DFT results

Compound	Case	Functional	Remark	Result
Zn at the Σ9 (114)[1-10] symmetric tilt grain boundary in fcc Rh	one solute atom per 1.23 nm²	r²SCAN	only its sign was checked against measurements; the host has moments that may be an artifact; the fracture surfaces are metastable	Δ(2γ_int) per solute atom in the Rice-Wang model, solute in the as-cleaved position (negative = embrittling) -0.05 eV; ΔW_sep (solute at its as-cleaved surface site) -0.01 J/m^2
beta-Si3N4	point defect Cd_Si, charge -2, no free-carrier scattering, averaged over directions	r2SCAN + T-matrix and Boltzmann transport	this method missed its lab check on dopants that give free carriers; the defect's scattering is probably a little low; this method makes the pure crystal's conductivity far too high	κL at room temperature with 1 × 10¹⁷ defects/cm³ 203 W/m·K; lattice thermal conductivity (LTC) with 1 × 10^18 defects/cm^3 at room temperature 190 W/m·K; lattice thermal conductivity at room temperature for a defect concentration of 1 × 10¹⁹ cm⁻³ 135 W/m·K; κ_latt(300 K) at a defect concentration of 1×10²⁰ cm⁻³ 53.6 W/m·K
Ir(111) (clean surface)	surface Ir atom (bonded to H and 9 Ir; 0.1 Å above the adsorbate-free surface's top heavy atom) beside the adsorbed product of the step OH* → O* + H* (earlier: OH is adsorbed alone), coverage 0.98 per nm²	PBEsol ΔSCF on r2SCAN+rVV10 geometries	the product may have lower forms	Ir 4f7/2 core-level binding energy relative to EF (calibrated against one experimental peak) 60.47 eV; Ir 4f7/2 CLS relative to the substrate component -0.34 eV
aqueous cleavage of the Si-O bond of Si(OH)3-OH by water (helped by ethylenediamine)	3 further explicit waters, etchant at 1 mol/L, an alternative to the lowest path found, associative path	ωB97M-V/C-PCM//B3LYP-D4	this method missed its lab check	free energy of activation ΔG_act (25 °C, max. rise from reactants or any prior minimum) 54.4 kJ mol⁻¹